At the TASK on r²SCAN geometries level, GaN:Pb (P63mc, [Pb] = 1.2×10²¹ cm⁻³, 2.78% of Ga sites) (periodically repeated neutral dopants, lattice constants fixed at the undoped r2SCAN values, no SOC) (remark: not checked against measurements) shows a mean energy of the minority-spin Pb s level in the conduction band (above the valence band edge) of 3.01 eV, a bottom of the minority-spin Pb s level in the conduction band (above the valence band edge) of 2.80 eV, a top of the minority-spin Pb s level in the conduction band (above the valence band edge) of 3.10 eV, a filling of the minority-spin Pb s level in the conduction band of 0.0 % and a share on Pb of the minority-spin Pb s level in the conduction band of 31 %.